Simulation summary

Task: estimate the hybrid DFT (HSE06) result for a Si dangling bond (backed by two Ge and one Si) with added O near the interface of HfO2/SiO2 on Si0.75Ge0.25(001) strained to Si (0.6 Å into the Si0.75Ge0.25 from interface 4, the lower (001) face of Si0.75Ge0.25 against SiO2) (remark: one site in one model; the site was built around H, so may be tight; a lower structure may be missing; the passivant also bonds to other atoms; not checked against measurements).
Answer: binding energy (positive if bound) relative to a free O atom (charge -1 before and after) 7.55 eV, binding energy (positive if bound) relative to a free O atom (Fermi level at the VBM of Si0.75Ge0.25) 7.06 eV, binding energy (positive if bound) relative to a free O atom (Fermi level at mid-gap of Si0.75Ge0.25) 7.51 eV and binding energy (positive if bound) relative to a free O atom (Fermi level at the CBM of Si0.75Ge0.25) 7.55 eV

Q: What does DFT (r2SCAN) give for a Si dangling bond (backed by three O) with added O near the interface of SiO2 on the polar faces of 4H-SiC (4.6 Å into the amorphous SiO2 from interface 1, the Si face, (0001), of 4H-SiC against SiO2) (remark: one site in one model; the site was built around H, so may be tight; a lower structure may be missing; the passivant also bonds to other atoms; not checked against measurements)?
A: The binding energy (positive if bound) relative to a free O atom (charge -1 before and after) is 7.82 eV, the binding energy (positive if bound) relative to a free O atom (Fermi level at mid-gap of 4H-SiC) is 6.21 eV and the binding energy (positive if bound) relative to a free O atom (Fermi level at the CBM of 4H-SiC) is 7.71 eV.